First-principles data

Crystal & Symmetry & Case & Functional & Remark & Result \\
\hline
In₄BSb₅ & Imm2, no. 44 & (001) in-plane biaxial strain of +0.5% & DFT-PBEsol & - & lowest ω_opt(Γ) (< 0 if imaginary) 32.94 1/cm \\
chalcopyrite silver aluminum diselenide & - & +2% [001] uniaxial strain & DFT-PBEsol & - & lowest ω_opt(Γ) (< 0 if imaginary) 27.08 1/cm \\
TiNi5 & Cmmm & -1% uniaxial strain along [001] & DFT-HSE06 & - & lowest ω_opt(Γ) (< 0 if imaginary) 168.6 1/cm \\
Cu₂AlGaS₄ & I4̄, no. 82 & - & DFT-r2SCAN & - & lowest ω_opt(Γ) (< 0 if imaginary) 83.02 1/cm; average high-frequency dielectric constant 6.651; directionally averaged long-wavelength refractive index 2.579 \\
ZrIrAuIn & F-43m & - & DFT-PBEsol & - & lowest ω_opt(Γ) (< 0 if imaginary) 51.11 1/cm \\
LaRu₂ & Fd3̄m, no. 227 & at the lattice parameters of LaCo₂ & optPBE-vdW & - & lowest ω_opt(Γ) (< 0 if imaginary) 18.63 1/cm \\
RbBaSb & F-43m & - & DFT-PBEsol & - & lowest ω_opt(Γ) (< 0 if imaginary) 78.97 1/cm; optical birefringence (extraordinary minus ordinary) 0.000 \\
MgInAlTe₄ & I4̄, no. 82 & uniaxially strained by +2% along [100], zero transverse strain & DFT-PBEsol & - & lowest ω_opt(Γ) (< 0 if imaginary) 51.44 1/cm; average high-frequency dielectric constant 8.338; directionally averaged long-wavelength refractive index 2.888 \\
KNaMgTe₂ & I4̄m2, no. 119 & - & DFT (LDA) & - & lowest ω_opt(Γ) (< 0 if imaginary) 49.48 1/cm \\
MgAgAl₄ & C2/m, no. 12 & - & DFT-r2SCAN & - & lowest ω_opt(Γ) (< 0 if imaginary) 84.34 1/cm \\
SrY₂F₈ & C2/m, no. 12 & -1.5% [001] uniaxial strain & DFT-r2SCAN & - & lowest ω_opt(Γ) (< 0 if imaginary) 33.46 1/cm; average high-frequency dielectric constant 2.419; directionally averaged long-wavelength refractive index 1.555 \\
NbVW & P3̄m1, no. 164 & applied [0001]–[11̄00] shear of +1.8% & DFT-PBEsol & - & lowest ω_opt(Γ) (< 0 if imaginary) 133.7 1/cm \\
CoPt₂Sn & P4/mmm, no. 123 & - & DFT-HSE06 & not the ground state; doubtful: the run may have ended in a false, metastable or unconverged electronic or spin state & lowest ω_opt(Γ) (< 0 if imaginary) 68.11 1/cm \\
Hg2Cd2Se3Te & Pm & +1.5% biaxial strain in the (100) plane & SG4 & - & lowest ω_opt(Γ) (< 0 if imaginary) 21.24 1/cm \\
TiZrZn₂ & P4/mmm, no. 123 & - & DFT-HSE06 & - & lowest ω_opt(Γ) (< 0 if imaginary) 153.0 1/cm \\
Ca₂HfTaN₄ & P2/m, no. 10 & - & DFT-PBEsol & - & lowest ω_opt(Γ) (< 0 if imaginary) 112.0 1/cm; EPC constant λ 0.486; electron mean free path (EMFP) at 300 K 8.072 nm \\